Simulation summary

| compound | space group | functional | remark | V/N [Å³ per atom] |
|---|---|---|---|---|
| Sc₂Ge₂S₅ | P3̄m1 | rev-vdW-DF2 | - | 20.7 |
| Fe₂CoPd | P4/mmm | PBEsol | - | 12.1 |
| MgZnFe₂F₁₀ | C2 | PBEsol | not the ground state | 12.4 |
| Cd2LiGe | F-43m | PBEsol | - | 19.0 |